Computed values

Ag₂Sr₂PAs (P6̄m2), at 1 GPa by HSE -> volumetric strain -1.812 %
Mg2HgZnS4 (P3m1), at 1 GPa by r²SCAN -> volumetric strain -1.531 %
HgP₂ (P6₃/mmc), at 8 GPa by rVV10 -> volumetric strain -17.92 %
ordered Cd₀.₈Hg₀.₂Se (R3m), at 4 GPa by HSE -> volumetric strain -6.563 %
Sr2Se3 (I41md), at 3 GPa by HSE -> volumetric strain -6.892 %